DFT results

SevenNet-0 (machine-learned potential) predicts that tetragonal Co₄CuTi₅ in P4/mmm has an isotropic shear modulus μ (Hill approximation) of 18.93 GPa, a VRH-averaged elastic modulus E of 54.39 GPa, an elastic tensor component C11 of 151.3 GPa, an elastic tensor component C12 of 144.4 GPa, an elastic tensor component C13 of 139.0 GPa and an elastic tensor component C33 of 145.7 GPa. GAM predicts that trigonal Al₂As₅In₄P in P3m1 has an isotropic shear modulus μ (Hill approximation) of 30.49 GPa, a VRH-averaged elastic modulus E of 75.60 GPa, an elastic tensor component C11 of 92.68 GPa, an elastic tensor component C12 of 30.99 GPa, an elastic tensor component C13 of 19.96 GPa and an elastic tensor component C33 of 108.5 GPa. SevenNet-0 (machine-learned potential) gives tetragonal AlCo₂SbTa₂ in I4̄2d an isotropic shear modulus μ (Hill approximation) of 41.81 GPa, a VRH-averaged elastic modulus E of 115.9 GPa, an elastic tensor component C11 of 235.1 GPa, an elastic tensor component C12 of 142.6 GPa, an elastic tensor component C13 of 136.4 GPa and an elastic tensor component C33 of 231.3 GPa. PET-OMat-S (machine-learned potential) predicts that Mg2ScHg in I4/mmm has an isotropic shear modulus μ (Hill approximation) of 25.13 GPa, a VRH-averaged elastic modulus E of 64.92 GPa, an elastic tensor component C11 of 103.9 GPa, an elastic tensor component C12 of 15.88 GPa, an elastic tensor component C13 of 43.37 GPa and an elastic tensor component C33 of 59.43 GPa.